DFT results

Task: estimate the PET-OMAD-S (machine-learned potential) result for YInSi2O7 in #5.
Answer: VRH shear modulus G 58.78 GPa, E_VRH 155.2 GPa, highest Γ-point phonon frequency of the simulation cell 1057 1/cm, In2Si2O7–Y2Si2O7 mixing energy (C2/m endmembers as reference) 4.876 meV atom⁻¹, polycrystalline Poisson's ratio ν (Hill average) 0.320 and longitudinal wave velocity of the polycrystalline aggregate 7.018 km s⁻¹

Task: estimate the DFT-r2SCAN result for Cd2Mg3S2Te3 in #160 (+2% isotropic strain within the (0001) plane).
Answer: volume 30.7 Å³/atom